Calculated properties

Zr4Pt4PbGeSn2 (space group Cm) / HSE06 (remark: doubtful: it includes the strain energy of another functional's geometry) / excess enthalpy over a mechanical mixture of R3m Zr2Pt2GeSn and R3m Zr2Pt2PbSn 3.390 meV/atom
ZrNi6Al (space group P4/mmm), at a pressure of 8 GPa / MACE-MPA-0 (machine-learned potential) / atomic volume 11.8 Å3/atom
SnAs (space group P63/mmc), lattice parameters set to AlAs values / LDA / DOS near EF (about ±0.2 eV) 0.272 states/eV per atom / Fermi velocity averaged over the Fermi surface 10.01 10⁵ m/s
ZnV2O6 (space group Amm2) / EV93 (remark: doubtful) / directionally averaged hole effective mass (harmonic mean) 1.752 m0